Calculated properties

DFT (r2SCAN) gives Ti2Zr (P6/mmm, hexagonal) a heat of formation of 0.0 eV atom⁻¹. TASK gives Ag2GeHgTe4 (I-4, tetragonal) an excess of the minimum direct energy gap over E_g (DFT, TASK functional) of 0.00 eV. DFT (r2SCAN) gives Ga3Mg2Mn (R-3m, rhombohedral) a shear modulus G of 44 GPa and a modulus of elasticity in tension of 108 GPa. DD-RSH-CAM with spin-orbit coupling gives α-silver antimony sulfide (C2/c, monoclinic) a calculated smallest vertical gap relative to the band gap E_g, both from DD-RSH-CAM of 0.19 eV. Boltzmann equation in r2SCAN+U gives C2CaNiO6 (R-3, rhombohedral) (remark: without scattering by spins) a ratio of maximum to minimum directional lattice thermal conductivity at 300 K from the Boltzmann transport equation with r2SCAN+U of 1.21, a lowest directional κ_L at 300 K (r2SCAN+U, phonon BTE) of 6.06 W m-1 K-1 and an isotropically averaged lattice contribution to the thermal conductivity at 300 K (DFT+U, r2SCAN functional) of 6.90 W m-1 K-1. r2SCAN+U gives AlGeMnO5 (Pnnm, orthorhombic) a V/N of 12 Å3/atom. r2SCAN's bands fitted to HSE06's (with spin-orbit coupling) predicts that AsBi3Mo2O12 (P1, triclinic) has a SOC-included HSE06 gap of the input bands of 3.21 eV. Kwant, on bands from HSE06 with spin-orbit coupling gives BiS6Sb3 (P21/m, monoclinic) (remark: or more, for an indirect gap, without phonons) a zero-bias specific tunnel resistance of 5 log₁₀ of Ω cm². OFR2 predicts that As2CrMn (Pmn21, orthorhombic) has a density ρ of 6.93 g cm⁻³ and an electronic density of states at the Fermi level N(E_F) of 0.32 per eV per atom. r2SCAN, for the best-conducting or the mean polarisation predicts that BiSc6Se5 (C2/m, monoclinic) (remark: above a zero of ε1 at 1.84 eV that is too damped to count) has a lowest plasmon energy ħω_p (highest-conductivity or averaged polarization) of 18.19 eV. HSE06+D3 predicts that Al2F6Hf (P-3m1, trigonal) has a density ρ of 3.74 g cm⁻³ and a formation energy with respect to competing phases of 497 meV atom⁻¹. DFT (r2SCAN) predicts that NY3Zn (Pm-3m, cubic) has a V/N of 22 Å3/atom. r2SCAN+rVV10 predicts that Ni2PrSn2(001) (I4/mmm, tetragonal) (NSP calculation) has a surface energy of 1.3 J/m2. DFT-PBEsol gives Al4PtSi2Tb2 (I4/mmm, tetragonal) an intrinsic (phonon-limited) resistivity along the easy transport direction at 300 K of 17.67 micro-ohm cm, a ρ_max/ρ_min over crystal directions of 3.98, an electron-phonon resistivity at 77 K in the Ziman approximation of 3.17 micro-ohm cm, a phonon-limited TCR at 300 K of 0.379 % per K, an electron momentum relaxation time at 300 K (Drude model) of 13.0 fs and a ħω_p (PBEsol) of 4.00 eV. r2SCAN+U predicts that Cu8FeO22Sr6Y3 (Pmm2, orthorhombic) has a V/N of 12 Å3/atom. r2SCAN+DMFT at 600 K with a fixed double counting gives Heusler AlCo2Ti (Fm-3m, cubic) a resistivity change with the assumed scattering rate scaled by 0.1 of 54 %. DFT (r2SCAN) gives Ca6SiO8 (Fm-3m) a highest principal lattice thermal conductivity (LTC) at 300 K from an r2SCAN phonon BTE calculation of 7.65 W m-1 K-1. r2SCAN+rVV10 gives ordered Mg0.8Zn0.2Se (R3m, rhombohedral) a highest principal lattice thermal conductivity (LTC) at 300 K from an r2SCAN phonon BTE calculation of 15.06 W m-1 K-1. DFT (r2SCAN) predicts that AgCa2O6Ta(010) (P21/m, monoclinic) has a surface energy of 1.2 J/m2. phonons alone in r2SCAN, at 300 K predicts that hexagonal rhodium monoboride has an electron λ_mfp (300 K, r2SCAN, any SOC correction applied) of 26.2 nm and a phonon-limited electrical resistivity at 300 K (r2SCAN, including any spin-orbit correction) of 7.43 micro-ohm cm. r2SCAN+rVV10 gives Cs2In7Sb (P-4m2, tetragonal) a total magnetic moment per atom of 0.0 Bohr magnetons per atom. DFT (r2SCAN) gives Mo2O12P2Sr (P21/c, monoclinic) a V/N of 13 Å3/atom. DFT (r2SCAN) gives Pd6S (P-31c, trigonal) a density ρ of 10.38 g cm⁻³, a formation energy with respect to competing phases of 4 meV atom⁻¹, a cohesive energy of the solid of 4.09 eV atom⁻¹ and an electronic density of states at the Fermi level N(E_F) of 0.57 per eV per atom. r2SCAN+rVV10, with HSE06's ε∞ gives Ca4MnSe5 (I-4, tetragonal) a static ε_r of 6.